Computed values

## Zn3TaVO8 (space group Cmc21)
r²SCAN+D3(BJ)-ATM results
harmonic mean of the directional hole effective masses: 1.831 m_0
ΔE_mix vs. Cmce Zn3V2O8 and Cmce Zn3Ta2O8: -0.713 meV atom⁻¹

## La4ZrPb3O4 (space group I4mm, No. 107)
r²SCAN results
formation energy per atom: -2.23 eV atom⁻¹

## spinel CdIn2O4 (space group Fd-3m), +1% uniaxial strain along [001]
HSE results
ρ_calc: 6.935 g cm⁻³
⟨d_NN⟩: 2.183 Å
minimum first-shell coordination distance d_min of Cd: 2.203 Å
longest Cd bond length in the first coordination shell: 2.203 Å
average lateral strain: -0.391 %
measured: unstrained CdIn2O4 (spinel, Fd-3m): density = 6.92 g/cm³ (powder)

## Ga3AlP2Sb2 (space group Cmm2, No. 35), [001] axis strained uniaxially by +1.5%
BLYP results
volume: 27.3 Å3/atom